Computed values

α-Al2O3 (R-3c), Ga on Al's site next to N on O's site, charge +2, spin 1/2, about C1 symmetry
functional: DFT-HSE06
net spin magnetization summed over all Al sites: 0.02 electrons
net spin magnetization summed over all Ga sites: 0.00 electrons
net spin magnetization summed over all N sites: 0.73 electrons
net spin magnetization summed over all O sites: 0.24 electrons